First-principles data

r²SCAN+rVV10 run on amorphous SiO2 surface with 4.1 OH nm⁻², etch step (*O)2SiF2 + HF(g) → (*O)SiF3 + *OH (HF breaking the Si-O back bond; once the site has reacted with 1 HF), bonded neighbors of one Si in the initial state: F (1.57 Å), F (1.58 Å), O (1.59 Å), O (1.61 Å), lateral cell area 1.45 nm² (remark: one patch of a glass that a learned potential made; one site of one small amorphous model; the surface is metastable, as it has a lower form) finished: ΔE_ZPE for the barrier measured from the adsorbed state = -0.09 eV, ZPE correction to ETS (referenced to separated reactants) = 0.00 eV, ZPVE correction to the adsorption energy before reaction = 0.08 eV, difference in zero-point vibrational energy between the product and the separated reactants = 0.09 eV
r²SCAN+rVV10 run on β-Si3N4(0001) (NH2: 6.0/nm², NH: 6.0/nm²), reaction N-SiH3* + NH2 → N-SiH2* + NH3 (hydrogen abstraction by a radical; following N-H* + SiH3(NiPr2) → N-SiH3* + HNiPr2; the grafted Si is bonded to one NH of the surface), in-plane supercell area of 1.50 nm² finished: ZPE contribution to Ea (from the adsorbed state) = 0.00 eV, ZPE contribution to the barrier height measured from the separated reactants = 0.05 eV, zero-point energy correction to the reaction energy (separated reactants to separated products) = 0.15 eV
r²SCAN+rVV10 run on H-covered 4H-SiC(0001), reaction AlCH3(g) + H* → AlH(CH3)* (insertion in a surface bond) at a surface Si atom, 0.98 nm² cell finished: ZPE(TS) − ZPE(adsorbed state) = 0.02 eV, zero-point vibrational energy (ZPVE) correction to the TS energy, relative to the separated reactants = 0.04 eV, change in zero-point energy on adsorption, before reaction = 0.02 eV, zero-point vibrational contribution to the energy of reaction, with the separated reactants as the zero of energy and the product as the final state = 0.04 eV
r²SCAN+rVV10 run on otherwise H-terminated GaN(0001)-(2×2) with N adatoms, reaction C2H5* + H* → C2H6(g) (recombinative desorption) at an adatom and the nearest rest atom (N-C2H5 and Ga-H), A = 1.05 nm² per surface cell (remark: the reference surface relaxed to a lower form) finished: E_ZPE(TS) − E_ZPE(initial state) = -0.23 eV, ZPE contribution to the reaction energy, taken to the separated products = 0.01 eV